| crystal | space group | system | theory | remark | result |
|---|---|---|---|---|---|
| amorphous In-Ga-Zn-O (In:Ga:Zn = 1:3:2) | - | Ga atom (bonded to 4 O; 3.62 Å from the defect) at an O vacancy (charge +2; the missing O was bonded to 1 Ga and 2 Zn; nearest metals Zn at 2.4 Å, Zn at 2.6 Å, Ga at 2.8 Å, Ga at 3.4 Å and Ga at 3.4 Å) | r²SCAN | not checked against measurements; a learned potential made the glass; without the cell's charged background, about 0.2 eV higher per unit of positive charge; with the core hole its sign may differ | ΔE$_{B}$(Ga 1s, initial state) with respect to the pristine-film Ga average 0.21 eV; change in the atom's initial-state Ga 1s binding energy on introducing the defect 0.08 eV |
| TiSi2 | Cmcm | Pt on Si's site, the 4c Si site whose nearest neighbor is Si at 2.38 Å | r²SCAN + defect scattering theory | not checked against measurements | isotropic average of the dilute-limit defect resistivity per at.% 55.9 μΩ cm per at.%; Δρ$_{0}$,a/c in the dilute limit 43.2 μΩ cm per at.%; Δρ$_{0}$,b/c in the dilute limit 89.1 μΩ cm per at.%; Δρ$_{0}$,c per at.% in the dilute limit 35.3 μΩ cm per at.% |
| a-InGaZnO$_{4}$ at a low density of 4.75 g/cm³ | - | O atom (bonded to 1 In, 2 Ga and 1 Zn; 2.73 Å from the defect) at interstitial H (charge -1; as H on metal; nearest metals Ga at 1.6 Å, Zn at 2.4 Å, Ga at 3.3 Å, Zn at 3.4 Å and Zn at 3.5 Å) | r²SCAN | not checked against measurements; a learned potential made the glass; usually not the lowest form at this charge; without the cell's charged background, about 0.2 eV higher per unit of positive charge; with the core hole its sign may differ | ΔE$_{B}$(O 1s, initial state) with respect to the pristine-film O average 0.45 eV; change in the atom's initial-state O 1s binding energy on introducing the defect -0.30 eV |
| reaction SiHF* → SiF* + H* on Ru/Si-terminated CsCl-type RuSi(110) | - | - | harmonic transition-state theory on optB88-vdW//rev-vdW-DF2 | the same calculation in rev-vdW-DF2 missed its lab check on barriers | log10 of the forward rate coefficient in s⁻¹ at 200 °C 5.7; log10 of the forward rate coefficient in s⁻¹ at 300 °C 7.0; log10 of the forward rate coefficient in s⁻¹ at 400 °C 7.9; log10 of the reverse rate coefficient in s⁻¹ per surface site at 300 °C, for unit coverages of the reacting species 7.2 |
| β-Si3N4 | P63/m | B on Si's site next to a vacancy of N, charge +2, Cs symmetry, atom: the defect's B, with 3 N as neighbours | r²SCAN | - | on-site IFC along the stiffest principal axis (rest of the lattice fixed) 38.0 eV/Å²; self-force constant along the middle principal axis with the rest of the lattice frozen 34.5 eV/Å²; on-site IFC (softest axis, other atoms fixed) 15.0 eV/Å² |
| (2×1)-reconstructed Si(100) carrying one H on every dimer atom | - | etch step (*Si)SiF3 + HCl(g) → *SiH + SiClF3(g) (HCl breaking the last Si-Si back bond; once the site has reacted with 2 HF), 1.18 nm² cell | HSE06-D3(BJ)//r²SCAN+rVV10 | not checked against measurements | pre-reaction adsorption energy, negative for a bound state -0.21 eV; ΔE (separated reactants → separated products, best site) -0.80 eV |
| MeSO3H adsorbed on α-cristobalite SiO2(101) with 2.4 OSiMe3 and 2.4 OH per nm² | - | coverage 0.61 per nm², intact | ωB97M-V//r²SCAN+rVV10 | not checked against measurements; distant slab atoms move, so it may depend on the cell's size; one of several forms of this termination | adsorption energy, negative when adsorption is favourable -0.85 eV |
| gaseous Ge(OH)3 | - | name: trihydroxogermanium | ωB97M-V//ωB97X-D3(BJ) | - | O-centred 2p character of the orbital holding the additional electron in the structurally relaxed anion 35 %; Ge-centred 4s character of the orbital holding the additional electron in the structurally relaxed anion 29 %; Ge-centred 4p character of the orbital holding the additional electron in the structurally relaxed anion 27 %; H-centred 1s character of the orbital holding the additional electron in the structurally relaxed anion 5 %; rms radius of the anion orbital holding the extra electron after geometry relaxation 1.8 Å |
| orthorhombic AsPd$_{2}$ | No. 36 | r2SCAN structure, axes a < c < b | LAK | - | G/A (ballistic) across (001) 0.290 ×10¹⁵ S/m²; G/A (ballistic) across (100) 0.301 ×10¹⁵ S/m²; G/A (ballistic) across (010) 0.297 ×10¹⁵ S/m²; G/A (ballistic) across (110) 0.299 ×10¹⁵ S/m²; G/A (ballistic) across (101) 0.299 ×10¹⁵ S/m²; G/A (ballistic) across (011) 0.298 ×10¹⁵ S/m² |
| Mg-Si co-doped wurtzite Al$_{0.75}$Sc$_{0.25}$N with 8.33% Mg and 8.33% Si on the cation sites | - | stress-free, one quasi-random Al28Sc12Si4Mg4N48 cell | r²SCAN | the same calculation in r2SCAN+rVV10 missed its lab check | ε∞ (E ⊥ c) 4.79; electronic contribution-only relative permittivity ε$_{∞}$,33, 3 ∥ c 5.03 |
| conversion of adsorbed CHCHCHCHCHCHO and adsorbed oxygen into adsorbed CHCHCHCHCHCO and adsorbed OH on Rh(111) | - | - | r²SCAN+rVV10//rev-vdW-DF2 | the same calculation in rev-vdW-DF2 missed its lab check; the slab's lower magnetic state isn't used | barrier height from the separately adsorbed reactants 1.62 eV |
| monoclinic HfO$_{2}$ | - | oxygen-site fluorine next to a nitrogen interstitial defect, charge 0, on the O site with 3 Hf at 2.04 to 2.14 Å, atom: O with 1 N at 1.51 Å and 3 Hf at 2.11 to 2.70 Å, part of the defect | r²SCAN | - | ground-state Bader charge of O -0.87 e |